Compound, Case, Functional, Remark, Result
"SnSe2 under SnSSe (Se-Sn-S from the bottom), AbC CaB-stacked bilayer", "atomic planes listed from the bottom, A/B/C for anions, layers strained to share one in-plane unit cell", optB86b-vdW, not checked against measurements, potential step ΔV (upper minus lower vacuum) -319.6 mV
bilayer of GaSe-type GaInS2 (S-Ga-In-S from the bottom) on GaSe in AbbA CbbC stacking, "atomic planes listed from the bottom, A/B/C for anions, layers strained to share one in-plane unit cell", rev-vdW-DF2, not checked against measurements, potential step ΔV (upper minus lower vacuum) -347.7 mV; interlayer shear mode (SM) frequency for rigid layers 15.5 1/cm; rigid-layer compressional mode frequency 25.3 1/cm
a bilayer of GaSe-type Ga2SSe (Se-Ga-Ga-S from the bottom) on ZrS2 in AbC AccA stacking, "sites lettered from the bottom, anions in capitals, strained to a common lattice", optB86b-vdW, not checked against measurements, potential step ΔV (upper minus lower vacuum) -155.5 mV; interlayer shear mode (SM) frequency for rigid layers 17.1 1/cm; rigid-layer compressional mode frequency 34.9 1/cm
"SnS2 under PtSSe (Se-Pt-S from the bottom), AbC CaB-stacked bilayer", "atomic planes listed from the bottom, A/B/C for anions, layers strained to share one in-plane unit cell", HSE06-D3(BJ) on r2SCAN+rVV10 geometries, not checked against measurements, potential step ΔV (upper minus lower vacuum) -813.5 mV
single-layer GaSe covered by an antiparallel MgBr2 monolayer in the AbbA AcB arrangement, "atomic planes listed from the bottom, A/B/C for anions, layers strained to share one in-plane unit cell", HSE06-D3(BJ) on r2SCAN+rVV10 geometries, not checked against measurements, potential step ΔV (upper minus lower vacuum) 31.9 mV
a bilayer of PtSSe (S-Pt-Se from the bottom) on PtSe2 in AbC BcA stacking, "sites lettered from the bottom, anions in capitals, strained to a common lattice", HSE06-D3(BJ) on r2SCAN+rVV10 geometries, not checked against measurements, potential step ΔV (upper minus lower vacuum) 649.3 mV
a bilayer of ZrSSe (S-Zr-Se from the bottom) on SnS2 in AbC AbC stacking, "sites lettered from the bottom, anions in capitals, strained to a common lattice", optB86b-vdW, not checked against measurements, potential step ΔV (upper minus lower vacuum) 41.7 mV; interlayer shear mode (SM) frequency for rigid layers 19.1 1/cm; rigid-layer compressional mode frequency 34.8 1/cm
"AbbA CbA stacking of SnSSe (S-Sn-Se, bottom to top) on GaSe", "atomic planes listed from the bottom, A/B/C for anions, layers strained to share one in-plane unit cell", rev-vdW-DF2, not checked against measurements, potential step ΔV (upper minus lower vacuum) 148.7 mV; interlayer shear mode (SM) frequency for rigid layers 17.7 1/cm; rigid-layer compressional mode frequency 26.4 1/cm
bilayer of GaSe-type Ga2SSe (S-Ga-Ga-Se from the bottom) on GaS in AbbA CaaC stacking, "atomic planes listed from the bottom, A/B/C for anions, layers strained to share one in-plane unit cell", optB86b-vdW, not checked against measurements, potential step ΔV (upper minus lower vacuum) 263.8 mV; interlayer shear mode (SM) frequency for rigid layers 15.7 1/cm; rigid-layer compressional mode frequency 28.9 1/cm
a bilayer of MoSSe (Se-Mo-S from the bottom) on MoSSe (S-Mo-Se from the bottom) in AbA BcB stacking, "under a vertical pressure of 8 GPa, sites lettered from the bottom, anions in capitals", optB86b-vdW, not checked against measurements, potential step ΔV (upper minus lower vacuum) -104.8 mV; interlayer shear mode (SM) frequency for rigid layers 37.0 1/cm; rigid-layer compressional mode frequency 63.7 1/cm; valence band splitting at the K point (top two bands) 138 meV; mean on-site electrostatic potential of the top layer with respect to that of the bottom layer -97.0 mV
a bilayer of GaSe-type Ga2SeTe (Te-Ga-Ga-Se from the bottom) on ZrSe2 in AbC AccA stacking, "sites lettered from the bottom, anions in capitals, strained to a common lattice", rev-vdW-DF2, "not checked against measurements; rough, as the gap is nearly or fully closed", potential step ΔV (upper minus lower vacuum) 0.4 mV; interlayer shear mode (SM) frequency for rigid layers 15.3 1/cm; rigid-layer compressional mode frequency 29.1 1/cm
bilayer of MoSiGeN4 (N-Si-N-Mo-N-Ge-N from the bottom) on MoSi2N4 midway between AbBcBbA BcCaCcB and AbBcBbA CaAbAaC stacking, "atomic planes listed from the bottom, A/B/C for anions, layers strained to share one in-plane unit cell", HSE06-D3(BJ) on r2SCAN+rVV10 geometries, not checked against measurements, potential step ΔV (upper minus lower vacuum) -587.2 mV
"HfSSe-on-GaSe bilayer, AbbA BaC stacked, with the HfSSe layer ordered Se-Hf-S upward", "atomic planes listed from the bottom, A/B/C for anions, layers strained to share one in-plane unit cell", rev-vdW-DF2, not checked against measurements, potential step ΔV (upper minus lower vacuum) 33.7 mV; interlayer shear mode (SM) frequency for rigid layers 11.0 1/cm; rigid-layer compressional mode frequency 26.5 1/cm
antiparallel MgCl2/PtSe2 heterobilayer (MgCl2 on top) in AbC CbA stacking, "atomic planes listed from the bottom, A/B/C for anions, layers strained to share one in-plane unit cell", rev-vdW-DF2, not checked against measurements, potential step ΔV (upper minus lower vacuum) 111.1 mV
parallel bilayer of CdI2-type ZnBr2 on SnSe2 in AbC CaB stacking, "atomic planes listed from the bottom, A/B/C for anions, layers strained to share one in-plane unit cell", optB86b-vdW, not checked against measurements, potential step ΔV (upper minus lower vacuum) 64.6 mV
AP-stacked heterobilayer of GaSe-structured AlSe over ZrS2 with the AbC BaaB stacking sequence, "atomic planes listed from the bottom, A/B/C for anions, layers strained to share one in-plane unit cell", rev-vdW-DF2, not checked against measurements, potential step ΔV (upper minus lower vacuum) 31.8 mV; interlayer shear mode (SM) frequency for rigid layers 13.3 1/cm; rigid-layer compressional mode frequency 33.9 1/cm